With r²SCAN, we obtain for NiPd<sub>11</sub>Tl<sub>4</sub>H<sub>3</sub> (No. 99) a volume of 14.1 Å³/atom.
Calculations on ZrAg<sub>3</sub>Si (No. 83) with r²SCAN yield a net magnetic moment of 0.00 μB/atom.
Calculations on Ag5Au3Si2 (Pmma) with r²SCAN yield a formation energy of -0.03 eV/atom.
Calculations on RuOs<sub>2</sub>O<sub>6</sub> (No. 60) with r²SCAN yield a net magnetic moment of 0.00 μB/atom.
Calculations on Co3NiCu6 (R3m) with r²SCAN (remark: the magnetic order is undecided) yield a net magnetic moment of 0.00 μB/atom.
With r²SCAN, we obtain for NiNb<sub>2</sub>N<sub>4</sub> (No. 26) a volume of 11.2 Å³/atom.
Calculations on gadolinium orthoaluminate perovskite (No. 62) with r²SCAN (remark: not an altermagnet) yield a spin polarisation of a current along its best direction of 0.00 %, a largest altermagnetic splitting of 0.00 eV and a mean altermagnetic splitting of 0.000 eV.
Calculations on Cu<sub>2</sub>ZnO<sub>3</sub> (No. 22) with r2SCAN+U yield a largest atomic moment of 0.65 μB, a magnetisation of 0.00 T and a lead of parallel spins over the best other order of -14 meV per magnetic atom.